Compound, Symmetry, System, Method, Remark, Result
hydroxyl-covered (0001) face of alpha-Al2O3 bearing 15.3 bridged OH groups per square nanometre, -, "surface O atom (bonded to H and 2 Al, and to Zr of the adsorbate; donating 2 H bonds to O; level with the adsorbate-free surface's top heavy atom) beside the adsorbed product of the step O-H* + Zr(NEtMe)4 → O-Zr(NEtMe)3* + HNEtMe, adsorbed at an areal density of 0.73/nm²", r2SCAN on r2SCAN+rVV10 geometries, the product may have lower forms, "Bader charge of O (ground state) -1.52 e; Bader charge of O (with the core hole, counting its charge) -0.95 e"
hydroxylated m-ZrO2(-111) at a bridging OH coverage of 4.5 nm⁻², -, "O atom (bonded to C and Hf, and to Zr of the surface) of intact adsorbed Hf(MeCp)2Me(OMe), adsorbed at an areal density of 0.75/nm²", r2SCAN on r2SCAN+rVV10 geometries, -, "Bader charge of O (ground state) -1.24 e; Bader charge of O (with the core hole, counting its charge) -0.74 e; adsorbate's gain of Bader electrons with the core hole (which overstates the charge transfer) 0.17"
hydroxyl-covered monoclinic HfO2(-111) with OH densities of 2.3 nm⁻² (terminal) and 2.3 nm⁻² (bridging), -, "O atom (in MoO2; bonded to Mo, and to Hf of the surface) of the adsorbed product of the step O-H* + O-MoO2Cl* → (O)2MoO2* + HCl (earlier: MoO2Cl2 binds at O-H and loses Cl as HCl), adsorbed at an areal density of 0.76/nm²", r2SCAN on r2SCAN+rVV10 geometries, the product may have lower forms, "Bader charge of O (ground state) -1.09 e; Bader charge of O (with the core hole, counting its charge) -0.69 e; adsorbate's gain of Bader electrons with the core hole (which overstates the charge transfer) 0.46"
beta-Ga2O3, C2/m, "Au incorporated on the Ga sublattice, charge state -2, at the Ga site coordinated by 6 O at 1.94–2.07 Å", DFT-r2SCAN, -, "Bader charge of O (one atom 2.2 Å from the defect's centre, the lower in value of 2 sorts there) -1.26 e; Bader charge of O (mean over 2 atoms 2.2 Å from the defect's centre, the higher in value of 2 sorts there) -1.17 e; Bader charge of O (one atom 2.4 Å from the defect's centre) -1.28 e; Bader charge of O (mean over 2 atoms 2.6 Å from the defect's centre) -1.29 e; Bader charge of Ga (mean over 3 atoms 3.0 Å from the defect's centre) 1.88 e; Bader charge of Ga (mean over 2 atoms 3.2 Å from the defect's centre) 2.00 e"
"(2×1)-reconstructed Ge(100) surface with one Ge–OH and one Ge–H per dimer, all Ge–OH on the same side of the row", -, "surface O atom (bonded to C of the adsorbate; accepting an H bond from O; 0.6 Å above the adsorbate-free surface's top heavy atom) beside reacted CO (turned into CHO2 (with OH from the slab, on Ge)), adsorbed at an areal density of 0.78/nm²", r2SCAN on r2SCAN+rVV10 geometries, "other products may be lower; less sure, as electrons probably drifted into a level that the hole pulls down", "Bader charge of O (with the core hole, counting its charge) -0.70 e"
hydroxyl-covered hexagonal La2O3(0001) bearing 10.0 OH groups per square nanometer, -, "surface O atom (bonded to 3 La, and to Zr of the adsorbate; 0.4 Å below the adsorbate-free surface's top heavy atom) beside the adsorbed product of the step O-Zr(C5H5)(NMe2)2* + H2O → O-Zr(C5H5)(NMe2)(OH)* + HNMe2 (earlier: ZrCp(NMe2)3 binds at O-H and loses NMe2 as HNMe2), adsorbed at an areal density of 0.83/nm²", r2SCAN on r2SCAN+rVV10 geometries, "one of several forms of this termination; the surface is metastable, as it has a lower form; the product may have lower forms", Bader charge of O (ground state) -1.28 e
"Ru(0001), with a quarter layer of O in hcp hollows (2×2)", -, "O atom (bonded to C and Si, and to Ru of the surface; one of 2 alike) of intact adsorbed Si(nPr)(OMe)3, coverage 0.57 per nm²", r2SCAN on r2SCAN+rVV10 geometries, -, "Bader charge of O (ground state) -1.35 e; Bader charge of O (with the core hole, counting its charge) -0.82 e; adsorbate's gain of Bader electrons with the core hole (which overstates the charge transfer) 0.32; range of the initial-state O 1s shifts over the like atoms (highest less lowest) 0.06 eV"
α-quartz SiO2, P3221, "Ga on Si's site next to Mg on Si's site, charge -1", DFT-r2SCAN, -, "Bader charge of O (one atom 1.2 Å from the defect's centre) -0.69 e; Bader charge of O (one atom 2.1 Å from the defect's centre) -0.89 e; Bader charge of O (one atom 2.3 Å from the defect's centre, the lower in value of 2 sorts there) -1.59 e; Bader charge of O (one atom 2.3 Å from the defect's centre, the higher in value of 2 sorts there) -1.49 e; Bader charge of O (one atom 2.4 Å from the defect's centre) -1.48 e; Bader charge of O (one atom 3.1 Å from the defect's centre, the lower in value of 2 sorts there) -1.60 e"
ZrHfO4, Pc, "W–Ga defect pair (W_Hf–Ga_Hf), polar orthorhombic phase, alternating Hf/Zr (001) layers, charge state +1", DFT-r2SCAN, -, "Bader charge of O (mean over 2 atoms 2.9 Å from the defect's centre, the higher in value of 2 sorts there) -1.25 e; Bader charge of O (mean over 2 atoms 3.3 Å from the defect's centre) -1.30 e; Bader charge of O (one atom 3.4 Å from the defect's centre) -1.31 e; Bader charge of O (one atom 3.6 Å from the defect's centre) -1.16 e; Bader charge of O (one atom 3.8 Å from the defect's centre) -1.31 e; Bader charge of Zr (one atom 4.5 Å from the defect's centre) 2.68 e"
"chlorinated rutile TiO2(110), with 2.6 terminal Cl and 2.6 bridging Cl per nm²", -, "O atom (bonded to H and C; donating an H bond to O) of intact adsorbed HCOOH, adsorbed at an areal density of 0.87/nm²", r2SCAN on r2SCAN+rVV10 geometries, -, "Bader charge of O (ground state) -1.21 e; Bader charge of O (with the core hole, counting its charge) -0.71 e; adsorbate's gain of Bader electrons with the core hole (which overstates the charge transfer) 0.22"